First-principles data

Formula; Symmetry; Functional; Remark; mh* (harmonic average over directions) [m_0]
H6InGaN2F6; Cm; PBEsol; doubtful; 4.277
ordered VCoSi0.25Ge0.75; P-43m, No. 215; SCAN; -; 1.322